compound & symmetry & case & functional & remark & result \\
\hline
LiIr & P-6m2, no. 187 & (11-20)-oriented surface, 5.3 Å thick layer & RPBE & - & density of states within about 0.2 eV of the Fermi level 0.739 states/eV per atom \\
HfTi2N3 & I4/mmm & (110) surface, 4.3 Å film & DFT (r2SCAN) & - & density of states within about 0.2 eV of the Fermi level 0.505 states/eV per atom \\
AlBNP & Cm, no. 8 & (010)-oriented surface, 4.6 Å thick layer & DFT (PBEsol) & - & density of states within about 0.2 eV of the Fermi level 0.298 states/eV per atom \\
HfZrVN3 & P3m1, no. 156 & (11-20)-oriented surface, 6.3 Å thick layer & DFT (PBE) & doubtful & density of states within about 0.2 eV of the Fermi level 0.571 states/eV per atom \\
TiMoGe2Si2 & C2, no. 5 & (100)-oriented surface, 4.2 Å thick layer & vdW-DF-cx & - & density of states within about 0.2 eV of the Fermi level 0.483 states/eV per atom \\
PbSiGe2 & R3m, no. 160 & (11-20)-oriented surface, 8.5 Å thick layer & DFT-LDA & doubtful & density of states within about 0.2 eV of the Fermi level 0.247 states/eV per atom \\
CSi7 & R3m, no. 160 & (11-20)-oriented surface, 9.1 Å thick layer & DFT (PBEsol) & - & density of states within about 0.2 eV of the Fermi level 0.259 states/eV per atom \\
MnRuP2 & P21/m & (001) surface, 18.0 Å film & DFT (PBEsol) & doubtful & density of states within about 0.2 eV of the Fermi level 0.767 states/eV per atom \\
ZrNiSi2 & Pmn21 & (100) surface, 7.7 Å film & DFT (PBEsol) & - & density of states within about 0.2 eV of the Fermi level 0.342 states/eV per atom \\
TaAl & Cmmm, no. 65 & (010)-oriented surface, 10.5 Å thick layer & DFT (PBEsol) & - & density of states within about 0.2 eV of the Fermi level 0.606 states/eV per atom \\
ZrTiN2 & R-3m, no. 166 & (11-20)-oriented surface, 6.3 Å thick layer & optB88-vdW & doubtful & density of states within about 0.2 eV of the Fermi level 0.538 states/eV per atom \\
anti-ThCr2Si2-type La2BiO2 & - & (101)-oriented surface, 11.6 Å thick layer & DFT (PBE) & - & density of states within about 0.2 eV of the Fermi level 0.128 states/eV per atom \\
Au3In & - & (100) slab, approximately 7 Å thick, with Co on the outermost Au sites & DFT (PBE) & - & density of states within about 0.2 eV of the Fermi level 1.490 states/eV per atom; spin polarisation near the Fermi level -70.49 %; largest spin moment on one atom 1.774 μB \\
Pt2NiCd & C2/m & - & DFT (PBE) & - & density of states within about 0.2 eV of the Fermi level 1.081 states/eV per atom; mean Fermi velocity 3.057 10⁵ m/s \\
FeCoNi2 & Pmmm & (110) surface, 6.0 Å film & DFT-LDA & - & density of states within about 0.2 eV of the Fermi level 1.002 states/eV per atom; spin polarisation near the Fermi level -68.91 %; largest spin moment on one atom 2.727 μB \\
monoclinic molybdenum(IV) telluride & - & freestanding sheet, 3-layer stack & rev-vdW-DF2 & - & density of states within about 0.2 eV of the Fermi level 0.318 states/eV per atom \\